Computed values

r2SCAN+rVV10 run on O3 on clean IrO2(110), coverage 0.83 per nm², intact (remark: the thin slab distorts) finished: substrate deformation energy E_def,sub = 0.50 eV, E_def(adsorbate) = 1.10 eV, adsorbate-surface interaction energy E_int at the adsorbed geometry = -5.49 eV, non-local van der Waals contribution to the adsorption energy = -0.28 eV, change in vibrational zero-point energy (ZPE) due to adsorption = 0.03 eV, harmonic wavenumber of the highest-frequency adsorbate mode = 856 cm^-1
r2SCAN+rVV10 run on adsorbed SiHCl3 on bare Pt(111), coverage 0.94 per nm², intact (remark: at best metastable, as a reacted form is lower in r2SCAN+rVV10) finished: substrate deformation energy E_def,sub = 0.00 eV, E_def(adsorbate) = 0.00 eV, adsorbate-surface interaction energy E_int at the adsorbed geometry = -0.69 eV, non-local van der Waals contribution to the adsorption energy = -0.47 eV, change in vibrational zero-point energy (ZPE) due to adsorption = 0.01 eV, harmonic wavenumber of the highest-frequency adsorbate mode = 2298 cm^-1
r2SCAN+rVV10 run on SiMe3Cl adsorbed on bare GaP(110), coverage 0.80 per nm², intact finished: substrate deformation energy E_def,sub = 0.07 eV, E_def(adsorbate) = 0.08 eV, adsorbate-surface interaction energy E_int at the adsorbed geometry = -0.81 eV, non-local van der Waals contribution to the adsorption energy = -0.34 eV
r2SCAN+rVV10 run on SiMe3(NMe2) adsorbed on α-cristobalite SiO2(101) with 4.9 Cl per nm², coverage 0.61 per nm², intact finished: substrate deformation energy E_def,sub = 0.01 eV, E_def(adsorbate) = 0.01 eV, adsorbate-surface interaction energy E_int at the adsorbed geometry = -0.43 eV, non-local van der Waals contribution to the adsorption energy = -0.31 eV